Calculated properties

Bi at the Σ13 (431)[-111] symmetric tilt grain boundary in bcc Mo, solute coverage of one atom per 1.01 nm² / r2SCAN (remark: not checked against measurements) / free-surface segregation energy from a substitutional site in bulk Mo (negative if bound) (solute left where the cleavage finds it): -3.90 eV
gaseous Co(O2CH)2, name: bis(formato)cobalt / binary-encounter-Bethe (BEB) theory on G0W0 levels//ωB97X-D3(BJ) (remark: not checked against measurements) / total electron-impact ionization cross section at 12 eV: 0.0727 Å² / total electron-impact ionization cross section at 15 eV: 0.979 Å² / total electron-impact ionization cross section at 20 eV: 3.14 Å² / total electron-impact ionization cross section at 30 eV: 7.00 Å² / total electron-impact ionization cross section at 50 eV: 11.0 Å² / total electron-impact ionization cross section at 70 eV: 12.5 Å²